Simulation summary

rev-vdW-DF2 predicts that SiH2* on Co/Si-terminated CoSi(100) with Si* preadsorbed at 12.8 nm⁻² (lateral cell area: 1.17 nm²) has a minimum Si(ads)-Si(surf) bond distance of 2.32 Å and a maximum Si-H bond length within the adsorbate of 1.50 Å.
rev-vdW-DF2 gives SiH3 adsorbed on Si-terminated NiSi2(111) precovered with 3.3 (EtCp) per nm² (lateral cell area: 1.54 nm²) (remark: the layer has a lower arrangement that the search missed; the search may have missed a lower arrangement of the layer) a minimum Si(ads)-Si(surf) bond distance of 2.36 Å and a maximum Si-H bond length within the adsorbate of 1.50 Å.
rev-vdW-DF2 gives SiCl2 adsorbed on bare NiSi(010), in the setting Pnma, whose b is the shortest axis (coverage 0.89 per nm², intact) (remark: may include a relaxation of the slab itself; the thin slab distorts; the surface is metastable, as it has a lower form; at best metastable, as a reacted form is lower in r2SCAN+rVV10) a shortest interfacial Si–Si bond (adsorbate–surface) of 2.33 Å.
rev-vdW-DF2 gives SiH adsorbate on the silicon-terminated (111) face of TiSi2 in the C54 structure a minimum Si(ads)-Si(surf) bond distance of 2.37 Å, a d_min(Si–Ti), adsorbate Si to surface Ti of 2.59 Å and a r(Si–H) within the adsorbate of 1.50 Å.
rev-vdW-DF2 gives SiI2 adsorbate on PtSi(011) with Si termination, indexed with axes b < a < c a minimum Si(ads)-Si(surf) bond distance of 2.45 Å, a d_min(Si–Pt), adsorbate Si to surface Pt of 2.48 Å and a maximum I-Si bond length within the adsorbate of 2.54 Å.
rev-vdW-DF2 predicts that SiBrCl2* on Si-terminated t-WSi2(112) (remark: some starts fell apart, so it may be short-lived) has a minimum Si(ads)-Si(surf) bond distance of 2.34 Å, a r(Cl–Si) within the adsorbate of 2.07 Å and a r(Si–Br) within the adsorbate of 2.24 Å.
rev-vdW-DF2 gives SiH2Cl on NbSi2(10-12) with Si termination and an I precoverage of 5.2 per nm² (lateral cell area: 1.53 nm²) a minimum Si(ads)-Si(surf) bond distance of 2.36 Å, a r(Si–H) within the adsorbate of 1.49 Å and a r(Si–Cl) within the adsorbate of 2.09 Å.
rev-vdW-DF2 predicts that SiHF2* on Si-terminated t-MoSi2(112) (remark: some starts fell apart, so it may be short-lived) has a minimum Si(ads)-Si(surf) bond distance of 2.35 Å, a r(F–Si) within the adsorbate of 1.61 Å and a r(Si–H) within the adsorbate of 1.49 Å.